{"compound": "AlIr2Mg2(010) slab", "space_group": "No. 71", "system": "slab thickness = 11.1 Å", "method": "v2-sregTM", "work function Φ [eV]": 3.94}
{"compound": "Ag2Au2BiSn(100) slab", "space_group": "No. 107", "system": "slab thickness = 8.3 Å", "method": "DFT-HSE06", "work function Φ [eV]": 4.22}
{"compound": "Ru5Ni", "space_group": "R32", "system": "(10-10) surface, 5.3 Å film", "method": "DFT-PBEsol", "work function Φ [eV]": 4.64}
{"compound": "ordered Ta0.6Nb0.4C(010) slab", "space_group": "No. 71", "system": "slab thickness = 8.9 Å", "method": "DFT-PBEsol", "work function Φ [eV]": 3.59}
{"compound": "CaLaS2", "space_group": "P4/mmm", "system": "(110) surface, 17.2 Å film", "method": "optB88-vdW", "work function Φ [eV]": 2.33}
{"compound": "TaWSi4", "space_group": "P4/mmm", "system": "(110) surface, 9.1 Å film", "method": "DFT-r2SCAN", "work function Φ [eV]": 4.21}
{"compound": "BaAg2Al", "space_group": "P63/mmc", "system": "(10-10) surface, 7.9 Å film", "method": "DFT-r2SCAN", "work function Φ [eV]": 3.15}
{"compound": "AlCuMnPt(110) slab", "space_group": "No. 216", "system": "slab thickness = 4.2 Å", "method": "DFT-HSE06", "work function Φ [eV]": 4.33}
{"compound": "Br2Ca3Cu2O4", "space_group": "No. 139", "system": "two-dimensional crystal, 2-layer slab", "method": "MGGAC", "work function Φ [eV]": 5.80}
{"compound": "Ni3Sn2Zr2(11-20) slab", "space_group": "No. 160", "system": "slab thickness = 8.7 Å", "method": "DFT-HSE06", "work function Φ [eV]": 4.11}
{"compound": "PtRhScSn(100) slab", "space_group": "No. 119", "system": "slab thickness = 6.3 Å", "method": "DFT-PBEsol", "work function Φ [eV]": 4.03}
{"compound": "CoGe(001) slab", "space_group": "No. 62", "system": "slab thickness = 6.0 Å", "method": "DFT-PBEsol", "work function Φ [eV]": 4.69}
{"compound": "Ge2Ni2TiZr(11-20) slab", "space_group": "No. 160", "system": "slab thickness = 6.0 Å", "method": "DFT-HSE06", "remark": "doubtful", "work function Φ [eV]": 4.01}
{"compound": "Ga2S3", "system": "Zn incorporated on the Ga sublattice (6-fold site) in a sheet, 1 of 16 replaced", "method": "DFT-HSE06", "remark": "doubtful", "work function Φ [eV]": 7.25}
{"compound": "Cu2Al5", "system": "(101) film, about 8 Å thick, with Pt for the outermost Cu", "method": "DFT-PBEsol", "work function Φ [eV]": 4.37}
{"compound": "L10 RhV(101) slab", "system": "slab thickness = 4.3 Å", "method": "MS-B86bl", "remark": "doubtful: the cells may differ in a second way, such as a distortion that only some of them made, so their differences needn't come from the stated change", "work function Φ [eV]": 4.57}
{"compound": "NbVMo3", "space_group": "Cmcm", "system": "(001) surface, 6.6 Å film", "method": "BEEF-vdW", "work function Φ [eV]": 4.80}
{"compound": "Ba3Cu2Pd2(010) slab", "space_group": "No. 12", "system": "slab thickness = 10.9 Å", "method": "vdW-DF2", "work function Φ [eV]": 3.02}
{"compound": "Al2CoIr(110) slab", "space_group": "No. 123", "system": "slab thickness = 4.1 Å", "method": "DFT-HSE06", "work function Φ [eV]": 4.72}
{"compound": "MnPt3Sb8(0001) slab", "space_group": "No. 148", "system": "slab thickness = 3.7 Å", "method": "DFT-r2SCAN", "remark": "not the ground state; doubtful", "work function Φ [eV]": 4.41}
{"compound": "NbPtS2Se2", "space_group": "Pm", "system": "sheet, 3 layers", "method": "DFT-PBEsol", "remark": "doubtful", "work function Φ [eV]": 5.09}
{"compound": "Al4LaSc5(110) slab", "space_group": "No. 123", "system": "slab thickness = 9.5 Å", "method": "DFT-r2SCAN", "work function Φ [eV]": 3.43}
{"compound": "La2Rh2Au", "space_group": "P4/mbm", "system": "(100) surface, 3.7 Å film", "method": "HSEsol+SOC", "work function Φ [eV]": 2.76}
{"compound": "NiRh5", "system": "film with its surfaces parallel to the (110) planes, around 8 Å thick, {100} surface in the parent cubic setting, substitutional Pt on the outermost Ni sites", "method": "DFT-PBEsol", "work function Φ [eV]": 5.34}